We ran PBEsol on Ti2W (space group P-3m1) and found that its resistivity from phonons at 300 K (in the basal plane) is 53.40 μΩ cm, its resistivity from phonons at 300 K (along c) is 26.25 μΩ cm, its electron-phonon coupling constant λ is 1.070 and its electrons' mean free path at 300 K is 2.031 nm.
We ran r2SCAN on TaNi2B2 (space group I4/mmm) (in the unit cell of HfNi2B2) and found that its resistivity from phonons at 300 K (in the basal plane) is 30.11 μΩ cm, its resistivity from phonons at 300 K (along c) is 10.80 μΩ cm, its electron-phonon coupling constant λ is 0.404 and its electrons' mean free path at 300 K is 5.824 nm.
We ran PBEsol on molybdenum mononitride (space group P6_3/mmc) (+0.75% uniaxial strain parallel to [0001]) and found that its resistivity from phonons at 300 K (in the basal plane) is 11.48 μΩ cm, its resistivity from phonons at 300 K (along c) is 44.08 μΩ cm, its electron-phonon coupling constant λ is 0.645 and its electrons' mean free path at 300 K is 5.265 nm.
When CaCuCN (space group P4/nmm) is calculated with r2SCAN, the resistivity from phonons at 300 K (in the basal plane) is 35.06 μΩ cm, the resistivity from phonons at 300 K (along c) is 49.12 μΩ cm, the electron-phonon coupling constant λ is 0.652 and the electrons' mean free path at 300 K is 3.627 nm.
When V2Co (space group I4/mcm) is calculated with r2SCAN (remark: doubtful), the resistivity from phonons at 300 K (in the basal plane) is 78.06 μΩ cm, the resistivity from phonons at 300 K (along c) is 91.03 μΩ cm, the electron-phonon coupling constant λ is 0.763 and the electrons' mean free path at 300 K is 1.426 nm.
When MgRh5 (space group P-62m) is calculated with r2SCAN, the resistivity from phonons at 300 K (in the basal plane) is 33.37 μΩ cm, the resistivity from phonons at 300 K (along c) is 26.25 μΩ cm, the electron-phonon coupling constant λ is 0.276 and the electrons' mean free path at 300 K is 4.852 nm.
When LaHfNi2Ge2 (space group P-3m1) (in the unit cell of LaTiNi2Ge2) is calculated with PBEsol, the resistivity from phonons at 300 K (in the basal plane) is 42.70 μΩ cm, the resistivity from phonons at 300 K (along c) is 41.18 μΩ cm, the electron-phonon coupling constant λ is 0.433 and the electrons' mean free path at 300 K is 4.643 nm.
We ran PBEsol on ZrNiSi2 (space group P4mm) and found that its resistivity from phonons at 300 K (in the basal plane) is 20.04 μΩ cm, its resistivity from phonons at 300 K (along c) is 28.32 μΩ cm, its electron-phonon coupling constant λ is 0.470 and its electrons' mean free path at 300 K is 6.880 nm.